At the RPBE level, a Si dangling bond (backed by three Si, a model of the Pb1 centre) near the interface of SiO2/Si(001) interface (0.6 Å into the Si from interface 2, total charge 0, reaction: Si-H + NH3 → Si-NH2 + H2) (remark: one path at one site in one model; an end point may not be fully relaxed; more than one step, with one saddle converged; not checked against measurements) shows an energy of the transition state relative to the neutral passivated site alone and NH3 in the gas of 2.40 eV.

According to RPBE, a near-interface dangling-bond defect on a Si atom bonded to three O atoms, in SiO2 on the polar (0001)/(000-1) surfaces of 4H-SiC (4.6 Å into the amorphous SiO2 from interface 1, the Si face, (0001), of 4H-SiC against SiO2, total charge 0, reaction: Si-H + NH3 → Si-NH2 + H2) (remark: one path at one site in one model; an end point may not be fully relaxed; not checked against measurements) has an energy of the transition state relative to the neutral passivated site alone and NH3 in the gas of 2.46 eV and an energy of the final state relative to the neutral passivated site alone and NH3 in the gas of 0.13 eV.